{"compound": "amorphous SiO2 with 4.1 F per nm²", "system": "N atom (bonded to 2 C and Hf, and to Si of the surface) of intact adsorbed Hf(NEtMe)4, coverage 0.69 per nm²", "method": "HSE06 ΔSCF on r2SCAN+rVV10 geometries", "remark": "not checked against measurements; one small patch, and a learned potential made the glass; the surface is metastable, as it has a lower form", "N 1s CLS (reference: N bound to 2 C and 1 Hf in gas-phase TEMAHf) [eV]": 2.05}